We ran DD-PBE0 on HSE06 geometries on a silicon–carbon defect pair (Si_Zr–C_O) in baddeleyite (ZrO2) (charge +3, spin 1/2, on the O site with 3 Zr at a mean 2.09 Å, about C1 symmetry, nucleus: Zr with 6 O at 2.02 to 2.26 Å and 1 C at 2.73 Å, 2.73 Å from the atom with the most spin) and found that its quadrupole coupling eQVzz/h of ⁹¹Zr is 53.5 MHz and its net spin on the atom (in its Voronoi cell) is 0.083 electrons.